First-principles data

Task: estimate the DFT (r2SCAN) result for bcc iron.
Answer: DOS within ~0.2 eV of EF 0.750 states/eV per atom, mean Fermi velocity ⟨vF⟩ 4.445 10⁵ m/s, spin polarization P close to the Fermi level -67.00 %, Voigt–Reuss–Hill shear modulus 66.05 GPa, Hill Young's modulus EH 176.5 GPa and second-order elastic constant C11 227.3 GPa
In the lab, it shows a shear modulus of 84 GPa (α, bcc), a Young's modulus of 211 GPa (electrolytic iron) and a C11 of 234 GPa (bcc, single crystal, 298 K).

Task: estimate the DFT (PBEsol) result for AuIn2 in #164.
Answer: DOS within ~0.2 eV of EF 0.356 states/eV per atom and mean Fermi velocity ⟨vF⟩ 11.22 10⁵ m/s

Task: estimate the LDA (VWN) result for NiS in P4/nmm.
Answer: DOS within ~0.2 eV of EF 1.049 states/eV per atom and mean Fermi velocity ⟨vF⟩ 3.394 10⁵ m/s

Task: estimate the DFT (PBE) result for NbRu in Cmmm.
Answer: DOS within ~0.2 eV of EF 1.269 states/eV per atom, mean Fermi velocity ⟨vF⟩ 4.326 10⁵ m/s and energy relative to the CsCl-type phase 96.67 meV per atom

Q: What does DFT (PBEsol) give for V3Au in #223 (lattice parameters set to V3Co values)?
A: The DOS within ~0.2 eV of EF is 1.532 states/eV per atom and the highest spin magnetic moment among all atomic sites is 0.000 Bohr magnetons.

Q: What does rVV10 give for GaAlNSb in R3m?
A: The DOS within ~0.2 eV of EF is 0.254 states/eV per atom.

Task: estimate the revPBE result for ordered Ta0.5Nb0.5N in #187 (under biaxial strain of -2% in the (0001) plane).
Answer: DOS within ~0.2 eV of EF 0.176 states/eV per atom and mean Fermi velocity ⟨vF⟩ 4.048 10⁵ m/s

Q: What does DFT (PBEsol) give for CeHf3Si4 in #6 (under uniaxial strain of +0.5% in the [100] direction) (remark: doubtful)?
A: The DOS within ~0.2 eV of EF is 0.664 states/eV per atom.